Computed values

r2SCAN gives GaAl2P2As (P3m1) a lowest optical phonon at the zone centre (negative if imaginary) of 72.06 cm⁻¹, a mean lattice thermal conductivity at 300 K of 46.33 W/(m K), a lattice thermal conductivity across the c axis at 300 K of 51.67 W/(m K), a lattice thermal conductivity along the c axis at 300 K of 35.64 W/(m K) and a mean lattice thermal conductivity at 300 K with a single isotope of each element of 47.08 W/(m K).
r2SCAN predicts that Ag2Si (Immm, #71) has a lowest optical phonon at the zone centre (negative if imaginary) of 51.63 cm⁻¹.